We ran PBEsol on Pb on the Cd site (Pb_Cd) in CdTe (1 in 16) and found that its substitutional energy is 0.83 eV.
We ran vdW-DF3-opt2 on Cl on the F site (Cl_F) (2-fold site) in Tl4LiF5 (I4/m, tetragonal) (1 in 15) and found that its substitutional energy is 2.44 eV.
When Cd on the Ag site (Cd_Ag) (next to 8 Ag and 4 Ga) in AlGaAg6 (P4/mmm, tetragonal) (1 in 24) is calculated with MS1 (remark: doubtful: it includes the strain energy of another functional's geometry), the substitutional energy is 0.05 eV.
When H on the F site (H_F) in a sheet of UO2F2 (1 in 14) is calculated with BEEF-vdW (remark: doubtful: it includes the strain energy of another functional's geometry), the substitutional energy is 4.53 eV.